Calculated properties

r2SCAN+rVV10 with HSE06 band edges run on monolayer PtSSe stacked on monolayer BiTeCl finished: conduction band lineup (PtSSe measured from BiTeCl) = 1.908 eV